Simulation summary

| crystal | space group | case | method | remark | result |
|---|---|---|---|---|---|
| quartz (O2Si) | P3221 | S_O–Cu_i center, charge 0, spin 1/2, about C1 symmetry, nucleus: Cu with 2 O at 2.15 to 2.22 Å, 1 S at 2.22 Å and 1 Si at 2.26 Å, part of the defect and with the most spin | HSE06 | transition-metal guests' couplings missed their lab check; this charge is never the stable one; much of the isotropic part may be the PAW potential's error; the orbital term is left out, and may be large | isotropic ⁶³Cu hyperfine coupling a 1298 MHz |
| monoclinic HfO2 | P21/c | Y_Hf–Cu_i center, charge -1, spin 1/2, about C1 symmetry, nucleus: Cu with 3 O at 1.94 to 2.19 Å and 4 Hf at 2.57 to 2.75 Å, part of the defect and with the most spin | DD-PBE0 on HSE06 geometries | transition-metal guests' couplings missed their lab check; this charge is never the stable one | isotropic ⁶³Cu hyperfine coupling a 2028 MHz; axial ⁶³Cu hyperfine coupling b (A∥ = a + 2b) 39.9 MHz |
| alpha-Al2O3 | R-3c | N_O–Cu_i center, charge +1, spin 1/2, about C1 symmetry, nucleus: Cu with 1 N at 1.90 Å, 5 O at 1.96 to 2.05 Å and 2 Al at 2.22 to 2.25 Å, part of the defect and with the most spin | DD-PBE0 on HSE06 geometries | transition-metal guests' couplings missed their lab check; much of the isotropic part may be the PAW potential's error; the orbital term is left out, and may be large | isotropic ⁶³Cu hyperfine coupling a -90.4 MHz |